DFT results

bismuth tin telluride (Bi$_{2}$Sn$_{2}$Te$_{5}$) (P$\bar{3}$m1, no. 164); HSE06; calculated band-gap energy: 0.7 eV
strontium indium germanide (Sr$_{2}$In$_{7}$Ge) (P$\bar{4}$m2, no. 115); r²SCAN; N(E$_{F}$): 0.21 per eV per atom
Ni$_{2}$SbO$_{3}$ (P$\bar{1}$, no. 2); r²SCAN+U; distance between the nearest nickel and oxygen atoms: 2.00 Å; distance between the nearest antimony and oxygen atoms: 2.02 Å
K$_{3}$BS$_{3}$ (P2$_{1}$/c, no. 14); r²SCAN+rVV10; stiffness coefficient c$_{44}$: 7.0 GPa; stiffness coefficient c$_{55}$: 7.6 GPa; stiffness coefficient c$_{66}$: 15.7 GPa; stiffness coefficient c$_{15}$: -5.4 GPa; stiffness coefficient c$_{25}$: 0.0 GPa; stiffness coefficient c$_{35}$: -5.2 GPa